crystal, space group, theory, refractive index extrapolated to infinite wavelength, electronic dielectric constant, refractive index at 589 nm, long-wavelength birefringence, refractive-index anisotropy at 589 nm, photon energy at which the direct absorption coefficient reaches 1 μm⁻¹ [eV]
Ge2SiAs3, C2/m, r2SCAN+rVV10 shifted to the HSE06 gap, 3.42, 11.7, 4.05, 0.111, 0.137, 1.56